Calculated properties

PW91 run on Mg2BeB2O6 [Pnn2, No. 34] (remark: doubtful: it includes the strain energy of another functional's geometry) finished: energy of mixing from Mg3B2O6 and Be3B2O6 in the Pnnm structure = 70.58 meV/atom
vdW-DF2 run on Ag4I3Br [Pm-3m, No. 221] finished: shear modulus (Hill average) = 10.18 GPa, Young's modulus (Hill average) = 27.63 GPa, highest zone-centre vibration of the computed cell = 97.97 cm⁻¹, energy of mixing from AgBr and AgI in the Fm-3m structure = 6.003 meV/atom, Poisson's ratio (Hill average) = 0.357, longitudinal speed of sound in a polycrystal = 2.803 km/s
HSE06@PBE run on MgZn4S4Se [R3m, No. 160] finished: calculated widest gap near the Fermi level = 2.718 eV, calculated gap between filled and empty levels = 2.718 eV
PBE run on (001)-oriented NbPdSi surface [Pnma, No. 62], d_slab = 14.8 Å finished: density of states within about 0.2 eV of the Fermi level = 0.659 states/eV per atom